First-principles data

Compound  Case  Method  Remark  Minimum segregation energy over all sites, relative to the most stable bulk Cu site (negative if bound) [eV]
O-doped Σ5 (001) twist grain boundary of fcc Cu  1.56 solute atoms per nm²  r²SCAN  this method missed its lab check  -0.85